First-principles data

Crystal & Symmetry & System & Method & Remark & Result \\
\hline
RhS8Sb3 & R-3m & - & HSE06+D3(BJ) & doubtful: it includes the strain energy of another functional's geometry & energy of formation -0.35 eV per atom \\
CoRuSi3V & R3m & neutral Ru vacancy (Vac_Ru), cell size N_atoms = 24 & LDA & - & density of states within about 0.4 eV of the Fermi level 0.558 states/eV per atom \\
Ga2In2PSb3 & P3m1 & neutral In antisite on the Ga site (In_Ga) (next to 1 P and 3 Sb), 32-atom cell, μi = μi(pure element) & OFR2 & doubtful: it includes the strain energy of another functional's geometry & defect formation energy 0.10 eV \\
scheelite-type ScVO4 & I41/a & (001) surface, 10.5 Å film & r2SCAN+D3(BJ) & - & surface energy 0.92 J/m² \\
Hf3S3Se7Sn2 & P3m1 & Cl at the S position (Cl_S) (site 2 of 3), site fraction 1/9 & rVV10 & doubtful & net spin moment of the cell 0.422 μB; largest spin moment on one atom 0.072 μB \\
Mg8Bi & I4/mmm & (100) surface, 4.9 Å film & r2SCAN & - & work function 3.53 eV \\
Br3ClO4Pb4Sr2 & P1 & - & r2SCAN+rVV10 & - & mean electron mass 0.52 electron masses \\
Rh4NiSi2 & R-3m & - & r2SCAN & - & density of states within about 0.4 eV of the Fermi level 0.740 states/eV per atom \\
Se6TaTe2W3 & Pmm2 & - & HSE06+D3(BJ) & - & density of states within about 0.4 eV of the Fermi level 0.172 states/eV per atom \\
Ca5Ga & P4/mmm & - & PET-MAD-S 1.6 (machine-learned potential) & - & volume 36.5 Å³ per atom \\
barium trisulfide (100) surface & Aea2 & thickness t = 6.8 Å & HSE06 & - & electron affinity 2.83 eV \\
Cr2NbSe6 & C2/m & 2D slab, 2 layers thick & HSE06 & - & density of states within about 0.2 eV of the Fermi level 0.225 states/eV per atom; spin polarisation near the Fermi level 35.14 %; largest spin moment on one atom 3.032 μB \\